Simulation summary

HSE06 run on HfS4Sn, sheet finished: calculated electronic band gap = 1.13 eV
GGA-PBEsol run on AlAsGa4P4 (100) in No. 44, d_slab = 3.9 Å finished: calculated electronic band gap = 1.71 eV
GGA-PBE run on CN3Nb2V2 (010) in No. 8, d_slab = 7.6 Å finished: calculated electronic band gap = 0.00 eV
rSCAN run on CsRb3Na2O6 in Pmm2 finished: calculated electronic band gap = 1.14 eV
GGA-PBEsol run on ClCu2N (100) in No. 5, d_slab = 9.5 Å (remark: doubtful: the gap is so narrow that the bands may be crossed or inverted) finished: calculated electronic band gap = 0.07 eV
HSE06 run on LaNbO8TaY in No. 5 finished: calculated electronic band gap = 5.29 eV
rev-vdW-DF2 run on Mo4S3Se5 in No. 8, sheet, 1 monolayer finished: calculated electronic band gap = 1.58 eV
HSE06 run on Ge5Si in Imm2, (100) surface, 4.0 Å film, hydrogen-capped finished: calculated electronic band gap = 2.79 eV
HSE06 run on ZnHgSSe in P3m1 finished: calculated electronic band gap = 1.16 eV
RPBE run on HfN3Ti2 (001) in No. 71, d_slab = 18.5 Å finished: calculated electronic band gap = 0.00 eV
PBE+D3(BJ) run on K4OI2 in I4/mmm, (100) surface, 13.4 Å film finished: calculated electronic band gap = 1.22 eV
GGA-PBEsol run on Ge2STe (010) in No. 8, d_slab = 6.0 Å finished: calculated electronic band gap = 0.58 eV
GGA-PBE run on Al2GaIn2Sb5 in No. 8 (remark: doubtful: the gap is so narrow that the bands may be crossed or inverted) finished: calculated electronic band gap = 0.11 eV
HSE03 run on SSb2Te2 in No. 160, sheet, 1 monolayer finished: calculated electronic band gap = 1.08 eV
r²SCAN run on B2 AlNi (110) in No. 221, d_slab = 8.1 Å finished: calculated electronic band gap = 0.00 eV; vs expt.: bulk AlNi (CsCl structure, Pm-3m): band gap = 0 eV (metallic, no gap)
HSE06@PBE run on Zn2SSe in P3m1 finished: calculated electronic band gap = 2.41 eV